compound  case  method  remark  result
adsorbed H atom on O-precovered Ru(0001), O precoverage 7.9 × 10¹⁴ cm⁻²  1.02 nm² surface supercell  rev-vdW-DF2  -  sum of net atomic Bader charges over the adsorbate -0.19 e; Δφ on adsorption 0.01 eV; highest-frequency harmonic mode of the adsorbate 1226 cm^-1
Zr(NEtMe)4 adsorbed on amorphous SiO2 with 4.1 OH per nm²  adsorbed without dissociation, 0.69/nm²  r2SCAN+rVV10  one small patch, and a learned potential made the glass; the surface is metastable, as it has a lower form; at best metastable, as a reacted form is lower in r2SCAN+rVV10  adsorbate charge state from Bader charge analysis (net charge, electron gain negative) 0.21 e; vacuum level shift ΔE_vac due to adsorption -0.91 eV
Zn(C5H7O2)2 on hydroxylated α-Al₂O₃(0001) with 15.3 bridging OH per nm²  adsorbed without dissociation, 0.73/nm²  r2SCAN+rVV10  -  adsorbate charge state from Bader charge analysis (net charge, electron gain negative) -0.03 e; vacuum level shift ΔE_vac due to adsorption 0.30 eV
SiH2SiH2 adsorbed on Ni/Si-terminated NiSi(010) (axes b < a < c)  -  rev-vdW-DF2  some starts fell apart, so it may be short-lived  sum of net atomic Bader charges over the adsorbate 0.03 e; ΔΦ upon adsorption (1 adsorbate per 1.16 nm²) -0.18 eV; highest-frequency harmonic mode of the adsorbate 2120 cm^-1
SiHCH₃ on the (111) surface of copper  -  rev-vdW-DF2  -  sum of net atomic Bader charges over the adsorbate 0.19 e; ΔΦ upon adsorption (1 adsorbate per 0.9 nm²) -0.63 eV; highest-frequency harmonic mode of the adsorbate 3037 cm^-1
O3 adsorbed on bare monoclinic HfO2(001)  coverage 0.95 per nm², intact  r2SCAN+rVV10  the surface is metastable, as it has a lower form; at best metastable, as a reacted form is lower in r2SCAN+rVV10; a bond of the surface opens  adsorbate charge state from Bader charge analysis (net charge, electron gain negative) -0.77 e; vacuum level shift ΔE_vac due to adsorption 0.29 eV
Mo/N-terminated β-Mo₂N(001) with adsorbed Mo(NH₃)Cl₂  -  rev-vdW-DF2  -  sum of net atomic Bader charges over the adsorbate -0.42 e; ΔΦ upon adsorption (1 adsorbate per 1.08 nm²) -0.82 eV; highest-frequency harmonic mode of the adsorbate 3456 cm^-1
ZnMe2 adsorbed on TiN(111), with a full layer of NH in the places of the next N  adsorbed without dissociation, 1.08/nm²  r2SCAN+rVV10  an idealized termination  adsorbate charge state from Bader charge analysis (net charge, electron gain negative) 0.00 e; ΔΦ 0.12 eV